B2GP-PLYP-D3(BJ)//ωB97X-D3(BJ) run on gas-phase dissociative ionization e⁻ + ZrCl(OEt) → Zr(OEt) + Cl⁺ + 2 e⁻ (remark: not checked against measurements; a ground state's spin is unsure; spin-contaminated) finished: thermodynamic energy threshold E_thr at 0 K = 18.07 eV
PBE0-D3(BJ)//ωB97X-D3(BJ) run on gas-phase dissociative electron attachment e⁻ + InMe2(NHMe) → InMe(NHMe) + CH3⁻ (remark: not checked against measurements) finished: thermodynamic energy threshold E_thr at 0 K = 2.70 eV
ωB97M-V//ωB97X-D3(BJ) run on GaF⁺ + I + 2e⁻ channel in electron ionization of gaseous GaFI (remark: not checked against measurements) finished: thermodynamic energy threshold E_thr at 0 K = 11.23 eV
r2SCAN-D4//ωB97X-D3(BJ) run on gas-phase dissociative ionization e⁻ + SiH(NsBu2) → Si(NsBu2) + H⁺ + 2 e⁻ (remark: not checked against measurements) finished: thermodynamic energy threshold E_thr at 0 K = 16.70 eV
r2SCAN-D4//ωB97X-D3(BJ) run on electron-induced loss of a singly charged fluorine cation from gas-phase SiFI₃ leaving neutral SiI₃ and 2 free electrons (remark: not checked against measurements) finished: thermodynamic energy threshold E_thr at 0 K = 23.50 eV
B2GP-PLYP-D3(BJ)//ωB97X-D3(BJ) run on gas-phase ion-pair formation e⁻ + InMe(OSiMe3) → In(OSiMe3)⁺ + CH3⁻ + e⁻ (remark: not checked against measurements) finished: thermodynamic energy threshold E_thr at 0 K = 8.95 eV
ωB97M-V//ωB97X-D3(BJ) run on the gas-phase dissociative ionization e⁻ + MoClBr2 → MoClBr⁺ + Br + 2 e⁻ (remark: not checked against measurements) finished: thermodynamic energy threshold E_thr at 0 K = 11.82 eV
ωB97M-V//ωB97X-D3(BJ) run on gas-phase dissociative ionization e⁻ + Ru(NMe2)2 → Ru(NMe2) + NMe2⁺ + 2 e⁻ (remark: not checked against measurements; a ground state's spin is unsure; the ion is taken intact, though it has a lower isomer) finished: thermodynamic energy threshold E_thr at 0 K = 11.60 eV
r2SCAN-D4//ωB97X-D3(BJ) run on process e⁻ + Ni(CO)₂(OH₂) → Ni(CO)(OH₂)⁻ + CO (DEA, gas phase) (remark: not checked against measurements) finished: thermodynamic energy threshold E_thr at 0 K = 1.22 eV
PBE0-D3(BJ)//ωB97X-D3(BJ) run on gas-phase dissociative electron attachment e⁻ + GaMe(OSiH3) → GaMe + SiH3O⁻ (remark: not checked against measurements) finished: thermodynamic energy threshold E_thr at 0 K = 0.04 eV
r2SCAN-D4//ωB97X-D3(BJ) run on the gas-phase dissociative electron attachment e⁻ + BH2(NEt2) → BH2⁻ + NEt2 (remark: not checked against measurements; a ground state's spin is unsure) finished: thermodynamic energy threshold E_thr at 0 K = 4.76 eV
r2SCAN-D4//ωB97X-D3(BJ) run on the gas-phase dissociative electron attachment e⁻ + Cu(CO)3 → Cu(CO)2⁻ + CO (remark: not checked against measurements) finished: thermodynamic energy threshold E_thr at 0 K = 0.06 eV
r2SCAN-D4//ωB97X-D3(BJ) run on the gas-phase dissociative electron attachment e⁻ + GeOCl2 → GeCl2⁻ + O (remark: not checked against measurements) finished: thermodynamic energy threshold E_thr at 0 K = 1.92 eV
r2SCAN-D4//ωB97X-D3(BJ) run on gas-phase ionizing electron–SiF₃(OSiH₃) collision yielding SiF₃ + SiH₃O⁺ + 2e (fragment ion rearranged) (remark: not checked against measurements) finished: thermodynamic energy threshold E_thr at 0 K = 12.25 eV
B2GP-PLYP-D3(BJ)//ωB97X-D3(BJ) run on the gas-phase dissociative ionization e⁻ + InHEt2 → InEt2⁺ + H + 2 e⁻ (remark: not checked against measurements) finished: thermodynamic energy threshold E_thr at 0 K = 8.50 eV
r2SCAN-D4//ωB97X-D3(BJ) run on Ir(CO)₃⁺ + Br + 2e⁻ channel in electron ionization of gaseous IrBr(CO)₃ (remark: not checked against measurements) finished: thermodynamic energy threshold E_thr at 0 K = 11.41 eV
ωB97M-V//ωB97X-D3(BJ) run on gas-phase dissociative ionization e⁻ + GaMe2(tBu) → GaMe2 + tBu⁺ + 2 e⁻ (remark: not checked against measurements) finished: thermodynamic energy threshold E_thr at 0 K = 9.34 eV
r2SCAN-D4//ωB97X-D3(BJ) run on gas-phase dissociative ionization e⁻ + IrCp(C4H6) → IrCp + 1,3-C4H6⁺ + 2 e⁻, ligand: butadiene (remark: not checked against measurements) finished: thermodynamic energy threshold E_thr at 0 K = 13.32 eV
B2GP-PLYP-D3(BJ)//ωB97X-D3(BJ) run on electron-induced loss of a singly charged oxygen cation from gas-phase CF₃O leaving neutral CF₃ and 2 free electrons, parent molecule: trifluoromethoxy radical (remark: not checked against measurements) finished: thermodynamic energy threshold E_thr at 0 K = 17.70 eV
r2SCAN-D4//ωB97X-D3(BJ) run on dissociative ionization of gaseous CoO(OH) to CoO⁺ + OH + 2e⁻ by electron impact (remark: not checked against measurements) finished: thermodynamic energy threshold E_thr at 0 K = 12.69 eV
B2GP-PLYP-D3(BJ)//ωB97X-D3(BJ) run on the gas-phase dissociative electron attachment e⁻ + HfCpCl → HfCl + Cp⁻ (remark: not checked against measurements; a ground state's spin is unsure; spin-contaminated) finished: thermodynamic energy threshold E_thr at 0 K = 2.92 eV
r2SCAN-D4//ωB97X-D3(BJ) run on gas-phase ion-pair dissociation e⁻ + BFBr₂ → BBr₂⁺ + F⁻ + e⁻ (remark: not checked against measurements) finished: thermodynamic energy threshold E_thr at 0 K = 10.81 eV
ωB97M-V//ωB97X-D3(BJ) run on the gas-phase dissociative ionization e⁻ + GeMe2I2 → GeMe2I⁺ + I + 2 e⁻ (remark: not checked against measurements) finished: thermodynamic energy threshold E_thr at 0 K = 9.59 eV
ωB97M-V//ωB97X-D3(BJ) run on electron-attachment-induced cleavage of vapor-phase GeH₃(NH₂) into neutral GeH₂(NH₂) and the atomic hydrogen anion (remark: not checked against measurements) finished: thermodynamic energy threshold E_thr at 0 K = 2.64 eV